Crystal; Case; Theory; Remark; Result
amorphous In-Ga-Zn-O (In:Ga:Zn = 4:2:3); "O atom (bonded to 1 In, 2 Ga and 1 Zn; 2.98 Å from the defect) at an O vacancy (charge 0; the missing O was bonded to 2 In and 1 Ga; nearest metals Ga at 1.6 Å, In at 1.8 Å, In at 1.9 Å, In at 3.1 Å and Ga at 3.3 Å)"; LAK on r²SCAN geometries; "such values missed their lab check; a learned potential made the glass"; ¹⁷O NMR quadrupolar coupling parameter C_Q -3.36 MHz
amorphous In-Ga-Zn oxide (In:Ga:Zn = 2:1:1); "O atom (bonded to 2 In and 2 Zn; 2.86 Å from the defect) at an O vacancy holding two H (charge +2; as one H on metal and a hydroxyl; the missing O was bonded to 1 In, 1 Ga and 2 Zn; nearest metals In at 1.8 Å, Zn at 2.0 Å, Zn at 2.2 Å, Ga at 2.4 Å and Zn at 3.6 Å)"; r2SCAN meta-GGA; "such values missed their lab check; a learned potential made the glass"; "¹⁷O NMR quadrupolar coupling parameter C_Q 2.53 MHz; asymmetry parameter η of the electric field gradient tensor 0.77"
In2O3 (amorphous); O atom (bonded to 4 In at 2.14 to 2.23 Å) (the higher in coupling of 2 such), defect-free, quenched sample 3; r²SCAN with semicore states; "such values missed their lab check; a learned potential made the glass; the sign means little, as η is near 1"; ¹⁷O NMR quadrupolar coupling parameter C_Q 1.59 MHz
amorphous In-Ga-Zn-O (In:Ga:Zn = 1:1:2); O atom (bonded to 2 Ga and 1 Zn at 1.84 to 1.96 Å), defect-free, quenched sample 4; LAK on r²SCAN geometries; "such values missed their lab check; a learned potential made the glass"; ¹⁷O NMR quadrupolar coupling parameter C_Q 5.26 MHz
InGaZnO4 (amorphous); "O atom (bonded to 3 Ga and 1 Zn; 3.86 Å from the defect) at interstitial H (charge -1; as a hydroxyl; nearest metals Ga at 2.3 Å, In at 2.4 Å, Ga at 2.4 Å, Ga at 2.6 Å and In at 3.0 Å)"; LAK on r²SCAN geometries; "such values missed their lab check; a learned potential made the glass; metals trap two of the electrons, and in HSE06 such forms are almost never as stable as charge +1; includes a lasting rearrangement of the glass"; ¹⁷O NMR quadrupolar coupling parameter C_Q -2.96 MHz
amorphous In-Zn mixed oxide with a molar In-to-Zn ratio of 1:3; "O atom (bonded to 1 In and 3 Zn; to 1 In and 2 Zn without the defect; 3.13 Å from the defect) at an O vacancy holding one H (charge -1; as H on metal; the missing O was bonded to 4 Zn; nearest metals Zn at 1.3 Å, Zn at 1.7 Å, Zn at 1.7 Å, Zn at 2.8 Å and In at 3.3 Å)"; HSE06 on r²SCAN geometries; "such values missed their lab check; a learned potential made the glass; it may ionize in a larger cell; metals trap two of the electrons, and in HSE06 such forms are almost never as stable as charge +1; includes a lasting rearrangement of the glass"; ¹⁷O NMR quadrupolar coupling parameter C_Q 2.26 MHz
amorphous In-Ga-Zn oxide (In:Ga:Zn = 1:3:2); "O atom (bonded to 2 In and 2 Zn; 3.72 Å from the defect) at interstitial H (charge -1; as a hydroxyl; nearest metals Zn at 2.5 Å, In at 2.7 Å, Ga at 2.8 Å, In at 2.8 Å and In at 3.0 Å)"; HSE06 on r²SCAN geometries; "such values missed their lab check; a learned potential made the glass; metals trap two of the electrons, and in HSE06 such forms are almost never as stable as charge +1; includes a lasting rearrangement of the glass"; ¹⁷O NMR quadrupolar coupling parameter C_Q 2.55 MHz
amorphous In-Ga-Zn-O (In:Ga:Zn = 5:1:6); "O atom (bonded to 1 Ga and 2 Zn; 2.70 Å from the defect) at an O vacancy holding one H (charge +1; as H on metal; the missing O was bonded to 1 In, 1 Ga and 2 Zn; nearest metals Zn at 1.9 Å, In at 2.0 Å, Ga at 2.9 Å, Zn at 3.5 Å and Zn at 3.6 Å)"; LAK on r²SCAN geometries; "such values missed their lab check; a learned potential made the glass; includes a lasting rearrangement of the glass"; ¹⁷O NMR quadrupolar coupling parameter C_Q -3.55 MHz
amorphous In-Ga-Zn-O (In:Ga:Zn = 10:1:1); O atom (bonded to 3 In and 1 Ga at 2.09 to 2.24 Å), defect-free, quenched sample 4; r2SCAN meta-GGA; "such values missed their lab check; a learned potential made the glass; the sign means little, as η is near 1"; "¹⁷O NMR quadrupolar coupling parameter C_Q 2.02 MHz; asymmetry parameter η of the electric field gradient tensor 0.92"
amorphous In-Ga-Zn-O (In:Ga:Zn = 1:1:4); "O atom (bonded to 1 In, 1 Ga and 2 Zn; to 1 In and 2 Zn without the defect; 2.93 Å from the defect) at interstitial H (charge -1; as H on metal; nearest metals Zn at 1.6 Å, Zn at 1.7 Å, Zn at 2.9 Å, Ga at 3.2 Å and In at 3.5 Å)"; HSE06 on r²SCAN geometries; "such values missed their lab check; a learned potential made the glass; usually not the lowest form at this charge; includes a lasting rearrangement of the glass"; ¹⁷O NMR quadrupolar coupling parameter C_Q 2.95 MHz
amorphous In-Zn mixed oxide with a molar In-to-Zn ratio of 1:1; "O atom (bonded to 4 Zn; 3.46 Å from the defect) at an O vacancy (charge 0; the missing O was bonded to 3 In and 1 Zn; nearest metals Zn at 1.8 Å, In at 2.0 Å, In at 2.5 Å, In at 2.7 Å and Zn at 2.8 Å)"; LAK on r²SCAN geometries; "such values missed their lab check; a learned potential made the glass"; ¹⁷O NMR quadrupolar coupling parameter C_Q 2.48 MHz
amorphous In-Ga mixed oxide with a molar In-to-Ga ratio of 1:5; "O atom (bonded to 1 In and 2 Ga; 2.68 Å from the defect) at an O vacancy holding one H (charge +1; as H on metal; the missing O was bonded to 3 Ga; nearest metals Ga at 1.8 Å, Ga at 2.2 Å, Ga at 2.3 Å, Ga at 2.8 Å and Ga at 3.4 Å)"; LAK on r²SCAN geometries; "such values missed their lab check; a learned potential made the glass"; ¹⁷O NMR quadrupolar coupling parameter C_Q 5.07 MHz
amorphous In-Ga mixed oxide with a molar In-to-Ga ratio of 1:1; "O atom (neighbours Ga at 1.81 Å (which has 4 O), Ga at 1.86 Å (4 O), In at 2.15 Å (6 O); 3.2 Å from the defect) at an O vacancy holding one H (charge +1; as H on metal; the missing O was bonded to 1 In and 2 Ga; nearest metals Ga at 1.7 Å, In at 2.2 Å, Ga at 2.8 Å, In at 3.4 Å and Ga at 3.6 Å)"; HSE06 on r²SCAN geometries; "such values missed their lab check; a learned potential made the glass; includes a lasting rearrangement of the glass"; "¹⁷O NMR quadrupolar coupling parameter C_Q 4.60 MHz; asymmetry parameter η of the electric field gradient tensor 0.41"
amorphous In-Ga mixed oxide with a molar In-to-Ga ratio of 3:1; O atom (bonded to 3 In and 1 Ga at 1.81 to 2.52 Å), defect-free, quenched sample 2; r²SCAN with semicore states; "such values missed their lab check; a learned potential made the glass"; ¹⁷O NMR quadrupolar coupling parameter C_Q -3.04 MHz
amorphous In-Zn mixed oxide with a molar In-to-Zn ratio of 2:1; O atom (bonded to 2 In and 2 Zn at 1.89 to 2.19 Å), defect-free, quenched sample 2; HSE06 on r²SCAN geometries; "such values missed their lab check; a learned potential made the glass"; ¹⁷O NMR quadrupolar coupling parameter C_Q 2.53 MHz
amorphous In-Ga-Zn-O (In:Ga:Zn = 2:2:1); O atom (bonded to 3 Ga at 1.84 to 1.89 Å), defect-free, quenched sample 6; r2SCAN meta-GGA; "such values missed their lab check; a learned potential made the glass"; "¹⁷O NMR quadrupolar coupling parameter C_Q 4.67 MHz; asymmetry parameter η of the electric field gradient tensor 0.18"
Ga2O3 (amorphous); O atom (bonded to 3 Ga at 1.83 to 1.99 Å) (the 2nd highest in coupling of 3 such), defect-free, quenched sample 2; r2SCAN meta-GGA; "such values missed their lab check; a learned potential made the glass"; "¹⁷O NMR quadrupolar coupling parameter C_Q 5.65 MHz; asymmetry parameter η of the electric field gradient tensor 0.59"
amorphous Ga-Zn mixed oxide with a molar Ga-to-Zn ratio of 1:5; "O atom (bonded to 4 Zn; 3.03 Å from the defect) at an O vacancy (charge +2; the missing O was bonded to 4 Zn; nearest metals Zn at 2.4 Å, Zn at 2.5 Å, Zn at 2.5 Å, Zn at 2.7 Å and Zn at 3.6 Å)"; HSE06 on r²SCAN geometries; "such values missed their lab check; a learned potential made the glass"; ¹⁷O NMR quadrupolar coupling parameter C_Q 3.12 MHz
amorphous In-Ga-Zn-O (In:Ga:Zn = 1:3:6); "O atom (bonded to 1 Ga and 2 Zn; 3.56 Å from the defect) at interstitial H (charge -1; as a hydroxyl; nearest metals Ga at 2.4 Å, Zn at 2.5 Å, Zn at 2.6 Å, Zn at 2.7 Å and Ga at 2.9 Å)"; r2SCAN meta-GGA; "such values missed their lab check; a learned potential made the glass; metals trap two of the electrons, and in HSE06 such forms are almost never as stable as charge +1; includes a lasting rearrangement of the glass; the sign means little, as η is near 1"; "¹⁷O NMR quadrupolar coupling parameter C_Q -4.76 MHz; asymmetry parameter η of the electric field gradient tensor 0.98"
amorphous In-Ga-Zn oxide (In:Ga:Zn = 2:1:2); O atom (bonded to 2 In and 2 Zn at 1.98 to 2.23 Å), defect-free, quenched sample 2; r²SCAN with semicore states; "such values missed their lab check; a learned potential made the glass"; ¹⁷O NMR quadrupolar coupling parameter C_Q -1.90 MHz